crystal & symmetry & case & functional & remark & result \\
\hline
Fe2Pt5Ni5 & C2/m, #12 & neutral vacant Pt site (next to 2 Fe, 7 Ni and 3 Pt), 36-atom cell, from the pure elements & DFT-r2SCAN & - & ΔE_f 1.9 eV \\
ZnNi2Se4 & I41/amd, #141 & - & DFT-r2SCAN & - & D(E) averaged from about 0.4 eV below to about 0.4 eV above E_F 0.617 states/eV per atom \\
Fe6GeSi & P4/mmm, #123 & Ru on the Fe site (next to 8 Fe and 4 Ge), 1 in 24 & OFR2 & - & D(E) averaged from about 0.4 eV below to about 0.4 eV above E_F 0.706 states/eV per atom; spin polarization near the Fermi level -44.37 %; net spin magnetic moment per cell 50.14 μ_B; highest spin magnetic moment among all atomic sites 2.237 μ_B \\
Y5Ru4Ni & P4/mmm, #123 & - & MVS & - & D(E) averaged from about 0.2 eV below to about 0.2 eV above E_F 0.531 states/eV per atom \\
Ca2NiC2 & P-3m1 & (010) surface, 4.4 Å film & PBEsol+DMFT & - & largest screened d-shell local moment in the paramagnetic phase 0.021 μ_B; largest instantaneous d-shell magnetic moment 0.948 μ_B; quasiparticle mass enhancement 1/Z 1.025 \\
Fe2GaAl & Fm-3m & - & HISS & doubtful: the run may have ended in a false, metastable or unconverged electronic or spin state & D(E) averaged from about 0.4 eV below to about 0.4 eV above E_F 0.631 states/eV per atom; spin polarization near the Fermi level -77.49 %; highest spin magnetic moment among all atomic sites 2.818 μ_B \\
Zr3TaSe8 & C2/m, #12 & - & rVV10 & - & volume 25 Å^3/atom \\
La2LuScO6 (11-20) & P3m1, #156 & 3.7 Å film & DFT-PBEsol & - & electron affinity (EA) 1.2 eV \\
MnTeMoO6 & P21212 & sheet, 2 layers & r²SCAN+rVV10 & not the ground state & net magnetization 0.6 μB per atom \\
V5S4 & I4/m, #87 & - & PBEsol+DMFT & - & largest screened d-shell local moment in the paramagnetic phase 0.237 μ_B; largest instantaneous d-shell magnetic moment 1.858 μ_B \\
Ta4Pd (010) & Fmmm, #69 & 6.7 Å film & r²SCAN+SOC & - & WF 4.7 eV \\
MgZnS2 & Pnma, #62 & - & mBEEF & doubtful: it includes the strain energy of another functional's geometry & formation enthalpy -1.2 eV atom⁻¹ \\